DFT results

Calculations on Pd3CuSn2 (Immm) with PBEsol (remark: doubtful: it relaxed to a cell whose proportions differ from the given one's by over 8%) yield a calculated bandgap energy of 0.0 eV.
With PBEsol, we obtain for In2CuSn (Fm-3m) (on the lattice of Ag2CuSn) a calculated bandgap energy of 0.0 eV.
With r2SCAN, we obtain for fluorite hafnium(IV) oxide (at 3 GPa) a calculated bandgap energy of 4.3 eV. In the lab, HfO2 (phase not stated) at ambient pressure shows a band gap of 5.6 eV.
With RPBE, we obtain for HfZrTiSiO8 (I-4m2) a calculated bandgap energy of 3.7 eV.
With PBE0, we obtain for InAl2Sb3 (I-4m2) (on the lattice of GaAl2Sb3) a calculated bandgap energy of 2.2 eV.
With r²SCAN+rVV10, we obtain for MoAs (I41md) (+1% biaxial strain in the (001) plane, other dimensions held) a calculated bandgap energy of 0.0 eV.
With PW91, we obtain for Zn5SSe3Te (Imm2) (+3% biaxial strain in the (001) plane) a calculated bandgap energy of 1.1 eV.
Calculations on AgAu2N (P4/mmm) (+0.5% biaxial strain in the (001) plane) with HSE06+D3(BJ) yield a calculated bandgap energy of 0.7 eV.
With LAK, we obtain for SnSi2 (P6/mmm) a calculated bandgap energy of 0.0 eV.
Calculations on W3MoSe7Te (P3m1) (+3% uniaxial strain along [1-100], other dimensions held) with PBE0@PBE yield a calculated bandgap energy of 1.8 eV.
With PBEsol, we obtain for trisodium arsenide (P6_3/mmc) (remark: doubtful: the gap is so narrow that the bands may be crossed or inverted) a calculated bandgap energy of 0.1 eV.
Calculations on KLaTe2 (R-3m) (-3% uniaxial strain along [1-100]) with PBE0@PBE yield a calculated bandgap energy of 2.7 eV.
Calculations on BaMnAu2 (P4/mmm) with LDA yield a calculated bandgap energy of 0.0 eV.
Calculations on CsTlTiF6 (P3m1) (-2% uniaxial strain along [11-20]) with PBEsol yield a calculated bandgap energy of 4.0 eV.
With AM05, we obtain for In5P4As (R3m) a calculated bandgap energy of 0.3 eV.
With HSE06@PBE, we obtain for Cs3AgO (P6_3/mmc) (-3% biaxial strain in the (10-10) plane, other dimensions held) a calculated bandgap energy of 2.5 eV.
With r2SCAN, we obtain for V3AgZn8 (P4/mmm) a calculated bandgap energy of 0.0 eV.
With PBE0@PBE, we obtain for RbNaO8I2 (R-3m) a calculated bandgap energy of 5.1 eV.
Calculations on Ga4ScAlN6 (Cm) (-3.6% uniaxial strain along [001]) with PBEsol0 yield a calculated bandgap energy of 4.4 eV.
With LAK, we obtain for ditantalum pentoxide (I4/mmm) a calculated bandgap energy of 2.3 eV. Measurements on Ta2O5 (phase not stated) find a band gap of 4.2 eV (300 K).
With PBE, we obtain for delafossite CuAlO2 (R-3m) a calculated bandgap energy of 1.8 eV.
Calculations on Ba3SeTe2 (P-6m2) with PBEsol yield a calculated bandgap energy of 1.7 eV.
With PBE0, we obtain for In3BN4 (Pm) a calculated bandgap energy of 1.8 eV.
With HSE06, we obtain for barium metatitanate (Amm2) a calculated bandgap energy of 3.6 eV. Experiment gives BaTiO3 (tetragonal, P4mm) a band gap of 3.3 eV.
With HSE06@PBE, we obtain for Rb2N2O3Se2S (Pm) (+0.8% biaxial strain in the (001) plane) a calculated bandgap energy of 2.0 eV.
With HSE06@PBE, we obtain for MgZnO2 (Cm) a calculated bandgap energy of 3.7 eV. When Mg0.5Zn0.5O (alloy) is measured, the band gap is 4.5 eV (film).
Calculations on ZrMoSiGe (Pmmm) with rev-vdW-DF2 yield a calculated bandgap energy of 0.0 eV.
Calculations on InB7N8 (Cm) with LDA (remark: doubtful: so small a gap may close between the k-points) yield a calculated bandgap energy of 0.0 eV.
With GW (G₀W₀@PBE), we obtain for GaBAs2 (P-4m2) a calculated bandgap energy of 1.0 eV.
With PBEsol, we obtain for Na2Li3F5 (I4/mmm) a calculated bandgap energy of 6.9 eV.
Calculations on boron nitride (F-43m) (+3% biaxial strain in the (111) plane, other dimensions held) with PBEsol yield a calculated bandgap energy of 4.1 eV. When unstrained BN (zincblende, F-43m) is measured, the band gap is 6.4 eV (300 K).
With GW (G₀W₀@PBE), we obtain for B1 cadmium monosulfide a calculated bandgap energy of 1.0 eV. In experiments on CdS (P63mc), the band gap is 2.42 eV (bulk).